{"formula": "TiMo", "sg": "Pmm2", "xc": "r²SCAN", "mean atomic volume [Å³/atom]": 16.0}
{"formula": "ordered WGe0.25Si1.75", "sg": "Amm2, orthorhombic", "case": "external pressure of 4 GPa", "xc": "PET-MAD-S 1.6 (machine-learned potential)", "mean atomic volume [Å³/atom]": 13.3}
{"formula": "InGa3N2As2", "sg": "Pm, monoclinic", "xc": "GGA-PBE", "mean atomic volume [Å³/atom]": 18.5}
{"formula": "MoNiSi", "sg": "F-43m, cubic", "xc": "PET-OMat-S (machine-learned potential)", "mean atomic volume [Å³/atom]": 14.5}
{"formula": "CrCTe", "sg": "Pmn2_1, orthorhombic", "case": "biaxially strained by -1% in the (010) plane", "xc": "GGA-PBE", "mean atomic volume [Å³/atom]": 15.3}
{"formula": "Cu2CdSnO4", "sg": "C2/m, monoclinic", "case": "biaxially strained by +0.75% in the (001) plane", "xc": "MACE-MPA-0 (machine-learned potential)", "mean atomic volume [Å³/atom]": 14.9}
{"formula": "AlBSb2", "sg": "R3m, rhombohedral", "case": "external pressure of 3 GPa", "xc": "GGA-PBEsol", "mean atomic volume [Å³/atom]": 22.5}
{"formula": "Ca2BiNbO6", "sg": "P4/mmm, tetragonal", "xc": "SevenNet-l3i5 (machine-learned potential)", "mean atomic volume [Å³/atom]": 15.2}
{"formula": "BaPbZr2O6", "sg": "Pmm2, orthorhombic", "xc": "GGA-PBEsol", "mean atomic volume [Å³/atom]": 14.5}
{"formula": "Rb2Pd3Se4", "sg": "Fddd, orthorhombic", "case": "biaxially strained by +0.75% in the (001) plane", "xc": "MACE-MPA-0+D3(BJ) (machine-learned potential)", "mean atomic volume [Å³/atom]": 26.2}
{"formula": "ZnSbAsO", "sg": "P4/nmm, tetragonal", "case": "external pressure of 3 GPa", "xc": "r²SCAN", "mean atomic volume [Å³/atom]": 16.5}
{"formula": "ordered Ga0.5Al0.5N", "sg": "P3m1, trigonal", "case": "biaxially strained by -0.5% in the (0001) plane", "xc": "GGA-PBE", "mean atomic volume [Å³/atom]": 11.1}